Calculated properties

PBEsol run on ordered KNa₀.₅Li₀.₅S₀.₅Se₀.₅ (Pmm2), +0.5% biaxial strain in the (100) plane finished: lowest optical-branch frequency at the BZ center (negative for an imaginary mode) = 77.87 cm^-1, ε∞ (isotropic average) = 3.830, orientationally averaged refractive index in the long-wavelength limit = 1.957
PBEsol run on BaLaHf₂O₅ (P4/mmm) (remark: doubtful) finished: electron-phonon mass enhancement parameter λ = 0.431